- Tl2Cu2ThSe4 (space group C2/m, #12): r²SCAN+rVV10 average Bader volume per Tl atom 30.4 Å^3, average Bader volume per Cu atom 14.0 Å^3, average Bader volume per Th atom 21.3 Å^3, average Bader volume per Se atom 29.5 Å^3
- Rb2NaMgF6 (space group Fm-3m, #225): DFT-r2SCAN average Bader volume per Rb atom 23.7 Å^3, average Bader volume per Na atom 7.6 Å^3, average Bader volume per Mg atom 4.3 Å^3, average Bader volume per F atom 15.3 Å^3
- Sr3AuGa3Ge2 (space group P-62m): DFT-r2SCAN DOS at the Fermi level (SOC included) 0.21 per eV per atom
- Nb2FeRuSb2 (space group Pm, #6): DFT-r2SCAN Pugh's ratio B/G 2.28, longitudinal wave velocity 5.68 km/s, shear wave velocity 2.99 km/s, average speed of sound 3.34 km/s, Debye temperature T_D 377 K, glass limit of κ_lat 0.93 W/mK